With r²SCAN, we obtain for monoclinic SrP2Se7 (space group P2_1, No. 4) (nonmagnetic calculation) a ρ of 3.97 g/cm^3 and an E_coh of 3.15 eV/atom.
Calculations on Bi2Mo2O7 (space group Fd-3m) with r2SCAN+rVV10 yield a ρ of 8.39 g/cm^3, an E_coh of 5.11 eV/atom and a density of states at the Fermi level of 0.204 per eV per atom.
With r2SCAN+U, we obtain for orthorhombic Bi2Fe4O9 (space group Pbam, No. 55) a ρ of 6.35 g/cm^3 and a decomposition energy (negative if stable) of 0 meV atom⁻¹. Measurements on it find a density of 6530 kg/m³.
Calculations on Ta2Mn3Cu (space group P63/mmc) with r²SCAN yield a ρ of 11.46 g/cm^3, a decomposition energy (negative if stable) of 83 meV atom⁻¹, an E_coh of 4.95 eV/atom and a density of states at the Fermi level of 0.84 per eV per atom.
With r²SCAN, we obtain for LiMnRh4Al6 (space group P-3m1) a ρ of 6.56 g/cm^3, a decomposition energy (negative if stable) of 20 meV atom⁻¹, an E_coh of 4.88 eV/atom and a density of states at the Fermi level of 0.29 per eV per atom.
With r2SCAN+rVV10, we obtain for HfRu2Se6 (space group C2/m) a ρ of 7.12 g/cm^3, a decomposition energy (negative if stable) of 169 meV atom⁻¹ and an E_coh of 4.74 eV/atom.
Calculations on orthorhombic CuNi3O4 (space group Cmmm, No. 65) with r2SCAN+U yield a ρ of 6.79 g/cm^3 and a decomposition energy (negative if stable) of 48 meV atom⁻¹.
With r²SCAN, we obtain for rhombohedral MgPtSn2 (space group R-3m, No. 166) a ρ of 8.27 g/cm^3, a decomposition energy (negative if stable) of -18 meV atom⁻¹, an E_coh of 4.04 eV/atom and a density of states at the Fermi level of 0.23 per eV per atom.
With r²SCAN, we obtain for monoclinic Li3AlF6 (space group C2/m, No. 12) a ρ of 2.83 g/cm^3, a decomposition energy (negative if stable) of 48 meV atom⁻¹ and an E_coh of 4.79 eV/atom.
Calculations on orthorhombic WCu3As4 (space group Cmc2_1, No. 36) with r2SCAN+rVV10 yield a ρ of 8.96 g/cm^3, a decomposition energy (negative if stable) of 128 meV atom⁻¹, an E_coh of 4.04 eV/atom and a density of states at the Fermi level of 0.42 per eV per atom.
Calculations on monoclinic Hg3Cd4Te6I2 (space group Cm, No. 8) with r2SCAN+rVV10 yield a ρ of 6.45 g/cm^3 and an E_coh of 2.08 eV/atom.
Calculations on FeTa2S6 (space group P-1) (no spin) with r2SCAN+rVV10 yield a ρ of 5.92 g/cm^3 and an E_coh of 5.41 eV/atom.
Calculations on tetragonal BaAc3Mn4O12 (space group I4/mmm, No. 139) with r²SCAN yield a ρ of 8.30 g/cm^3, a decomposition energy (negative if stable) of -19 meV atom⁻¹, an E_coh of 5.91 eV/atom and a density of states at the Fermi level of 0.08 per eV per atom.
Calculations on rhombohedral Y2O3 (space group R-3c, No. 167) (nonmagnetic calculation) with r2SCAN+U yield a ρ of 5.15 g/cm^3. When Y2O3 (cubic, Ia-3) is measured, the density is 5.03 g/cm³ (theoretical density).
With r²SCAN, we obtain for tetragonal BaGd2PdO5 (space group P4/mbm, No. 127) a ρ of 8.25 g/cm^3, a decomposition energy (negative if stable) of -19 meV atom⁻¹ and an E_coh of 6.05 eV/atom.
Calculations on trigonal SnMoSe5 (space group P3, No. 143) with r2SCAN+rVV10 yield a ρ of 6.03 g/cm^3, a decomposition energy (negative if stable) of 103 meV atom⁻¹ and an E_coh of 3.69 eV/atom.